DFT results

| formula | space group | case | functional | remark | result |
|---|---|---|---|---|---|
| BiIn₂Se₄I | No. 62 | interstitial H | the study of a defect in DD-RSH-CAM (with r2SCAN+rVV10's lattice and size correction) | - | acceptor charge transition level (CTL) of the defect above E_V in DD-RSH-CAM 2.11 eV; deepest defect level from the nearest band edge (DD-RSH-CAM) 0.35 eV; depth of the hydrogen interstitial donor level below the conduction band edge, from DD-RSH-CAM 0.35 eV; DD-RSH-CAM defect formation energy of the +1 hydrogen interstitial at the valence band edge (relative to gaseous H₂) -0.28 eV |
| Ba6ZrO8 | Fm-3m | interstitial O | the study of a defect in DD-RSH-CAM (with r2SCAN's lattice and size correction) | - | acceptor charge transition level (CTL) of the defect above E_V in DD-RSH-CAM 3.39 eV; deepest defect level from the nearest band edge (DD-RSH-CAM) 1.91 eV |
| Cs₂PbO₂ | No. 2 | Ag-for-Pb substitution | the study of a defect in DD-RSH-CAM (with r2SCAN+rVV10's lattice and size correction) | - | acceptor charge transition level (CTL) of the defect above E_V in DD-RSH-CAM 1.33 eV; deepest defect level from the nearest band edge (DD-RSH-CAM) 1.33 eV |
| CdZn₃Te₄ | No. 215 | interstitial H | the study of a defect in DD-RSH-CAM (with r2SCAN+rVV10's lattice and size correction) | - | acceptor charge transition level (CTL) of the defect above E_V in DD-RSH-CAM 1.30 eV; deepest defect level from the nearest band edge (DD-RSH-CAM) 1.20 eV; depth of the hydrogen interstitial donor level below the conduction band edge, from DD-RSH-CAM 1.20 eV; DD-RSH-CAM defect formation energy of the +1 hydrogen interstitial at the valence band edge (relative to gaseous H₂) 1.13 eV |
| SnGe₇Te₈ | No. 160 | Ge monovacancy | a hydrogen-like model (on r2SCAN+rVV10's band mass) | a hydrogen-like estimate | acceptor charge transition level (CTL) of the defect above E_V in DD-RSH-CAM 0.00 eV; deepest defect level from the nearest band edge (DD-RSH-CAM) 0.00 eV |
| Ag₂HgGeTeS₃ | No. 8 | Hg monovacancy | the study of a defect in DD-RSH-CAM (with r2SCAN+rVV10's lattice and size correction) | - | acceptor charge transition level (CTL) of the defect above E_V in DD-RSH-CAM 0.45 eV; deepest defect level from the nearest band edge (DD-RSH-CAM) 0.45 eV |
| InAsS3 | Cmc21 | interstitial O | the study of a defect in DD-RSH-CAM (with r2SCAN+rVV10's lattice and size correction) | - | acceptor charge transition level (CTL) of the defect above E_V in DD-RSH-CAM 1.32 eV; deepest defect level from the nearest band edge (DD-RSH-CAM) 0.17 eV |
| Ca₃VN₃ | No. 63 | interstitial H | the study of a defect in DD-RSH-CAM (on r2SCAN+rVV10's structures) | - | acceptor charge transition level (CTL) of the defect above E_V in DD-RSH-CAM 2.32 eV; deepest defect level from the nearest band edge (DD-RSH-CAM) 1.14 eV; depth of the hydrogen interstitial donor level below the conduction band edge, from DD-RSH-CAM 1.14 eV |